{"compound": "ZrWSe2Te2", "space_group": "No. 10", "method": "GGA-PBEsol", "remark": "without LO-TO splitting", "top optical phonon [cm⁻¹]": 256}